Simulation summary

formula & symmetry & system & functional & minimum S–S nearest-neighbor distance [Å] & shortest S–Al distance [Å] & shortest S–Ni distance [Å] & minimum Al–Al nearest-neighbor distance [Å] & shortest Al–Ni distance [Å] & minimum Ni–Ni nearest-neighbor distance [Å] \\
\hline
NiAl & Pm-3m & randomly placed S atoms on Al sites, 2.8 per 100 lattice sites, or 6% of the Al sites & DFT (PBEsol) & 3.04 & 2.63 & 2.20 & 2.77 & 2.42 & 2.75 \\